Computed values

RPBE run on germanium (Ge), complex formed by substitutional carbon and substitutional tin (CGe–SnGe), at the experimental lattice parameters, charge state 0, C_3v symmetry finished: mean distance from C to 3 Ge neighbours (for the defect's C, 64-site cell, one k-point) = 2.075 Å